Computed values

When the reaction AlH2(iPr-amd)* → AlH(iPr-amd)* + H* on Al/Ni-terminated NiAl(110) (iPr-amd: N,N'-diisopropylacetamidinate) is calculated with optB88-vdW//rev-vdW-DF2 (remark: the same calculation in rev-vdW-DF2 missed its lab check), the energy barrier for the surface reaction from the adsorbed initial state is 0.07 eV and the transition-state energy referenced to the vapour-phase reactant is -2.18 eV.
When the aqueous cleavage of the Si-N bond of Si(OH)3-NHSiF3 (a cluster model of silicon nitride) by HF with H3O⁺ (3 further explicit waters, etchant at 1 mol/L, its parts already together, associative path) is calculated with ωB97M-V/SMD//B3LYP-D4 (remark: this method missed its lab check; ωB97M-V's Si-N barriers are far below those from measured etch rates), the gas-phase electronic contribution to ΔG‡ at 25 °C is -14.4 kJ/mol, the continuum solvation correction ΔΔG_solv to the free-energy barrier at 25 °C is -8.6 kJ/mol, the ΔZPVE term in ΔG‡ (25 °C) is 16.4 kJ/mol, the ΔH_therm contribution to ΔG‡(25 °C) is -2.7 kJ/mol and the entropic component of the activation free energy (−TΔS, 25 °C) is 62.2 kJ/mol.